formula & space group & case & theory & remark & result \\
\hline
4H-SiC & P63mc & C on Si's site next to F on C's site, 4H polytype, charge +2, spin 1/2, on the hexagonal site of Si and the quasi-cubic site of C, about Cs symmetry, nucleus: Si with 4 C at 1.87 to 1.92 Å, 2.69 Å from the atom with the most spin, mean of 2 alike & DFT-HSE06 & the isotropic part lacks core polarization & isotropic ²⁹Si hyperfine parameter A_iso -73.2 MHz; anisotropic part b of the silicon-29 hyperfine interaction (where A∥ = a + 2b) -4.46 MHz \\
m-zirconium(IV) oxide & - & Ga_Zr–Ge_Zr pair, lowest-energy structure taken separately for each charge & DFT-HSE06 & its two charges lie on unlike sites or axes; not checked against measurements & (−/3−) CTL above the VBM 3.98 eV; shift per unit pressure of the (-1/-3) defect level measured from the valence band edge, ET − EV 36 meV/GPa; pressure coefficient of the energy separation from the (-1/-3) level up to the CBM -39 meV/GPa \\
rutile titanium(IV) oxide & - & point defect Cr_Ti, μ_tot(q = +1) = 1 μB, μ_tot(q = 0) = 2 μB & DD-r2SCAN & a lower electronic state was found; depends on the cell's size; the host also self-traps holes; such values missed their lab check & vertical hole photoionization energy of the defect in charge state +1 1.84 eV \\
2H-aluminium nitride & - & Si_Al–Vac_Al pair, charge -1, spin 1/2, about C1 symmetry, nucleus: Al with 4 N at 1.87 to 1.90 Å, 1.87 Å from the atom with the most spin, the higher in isotropic coupling's size of 2 such & DD-PBE0 on HSE06 geometries & - & ²⁷Al quadrupolar coupling constant 4.07 MHz; ∫(ρ↑ − ρ↓) dV over the atom's Voronoi cell 0.000 electrons \\
Sn at the Σ5 (001) twist grain boundary in fcc Ir & - & Ir substitutional site, 1.2 Å off the boundary plane, 1 solute/0.74 nm² & DFT-r2SCAN & this method missed its lab check & energy of the segregated solute minus that of the solute on a substitutional site in bulk Ir -0.65 eV \\
amorphous indium-gallium oxide (1:2 In:Ga) & - & In atom (bonded to 5 O; 3.35 Å from the defect) at interstitial H (charge +1; as a hydroxyl; nearest metals Ga at 2.4 Å, In at 2.6 Å, In at 2.7 Å, In at 2.9 Å and Ga at 3.1 Å) & LAK on r2SCAN geometries & such values missed their lab check, which had only other elements; a learned potential made the glass & ¹¹⁵In NMR quadrupolar coupling parameter C_Q 349 MHz \\
In-Ga-Zn oxide (amorphous, 2:3:1 metal atomic ratio) & - & O atom (neighbours Zn at 1.96 Å (which has 4 O), Ga at 2.03 Å (5 O), In at 2.11 Å (6 O), In at 2.33 Å (6 O)), pristine structure from quench run 6 & r2SCAN ΔSCF & not checked against measurements; a learned potential made the glass & O 1s chemical shift in binding energy, referenced to the average of all O sites in the defect-free film 0.11 eV \\
α-gallium mononitride & - & B_Ga–Sn_Ga pair, charge +1, C1 symmetry, local vibrational mode: the 7th highest of 7, in a phonon gap & DFT-r2SCAN & its lab check passed, but had no case like this & ν_harm 448 cm-1; mode wavenumber in the harmonic approximation (defect B as B-10 rather than B-11) 452 cm-1 \\